Simulation summary

PBEsol on HSE06 geometries run on monoclinic ZrO2 (P21/c), niobium–chlorine complex (Nb(Zr)–Cl(O)), charge +1, spin 1/2, on the O site with 3 Zr at a mean 2.09 Å, about C1 symmetry, nucleus: Cl with 1 Nb at 2.37 Å, 2 Zr at 2.45 to 2.62 Å and 3 O at 2.63 to 2.70 Å, part of the defect, 2.37 Å from the atom with the most spin (remark: the sign means little, as η is near 1) finished: CQ(³⁵Cl) = -13.3 MHz
HSE run on α-Al2O3 (R-3c), Cl on O's site next to Zr on Al's site, charge +1, spin 1/2, about C1 symmetry, nucleus: Cl with 3 Al at 2.13 to 2.27 Å and 1 Zr at 2.39 Å, part of the defect, 2.39 Å from the atom with the most spin finished: CQ(³⁵Cl) = 14.6 MHz, η = 0.80, spin density integrated over the atom's Voronoi cell = 0.046 electrons, site-projected net spin of p character (PAW sphere) = -0.004 electrons, d-projected spin magnetization within the atom's PAW sphere = 0.019 electrons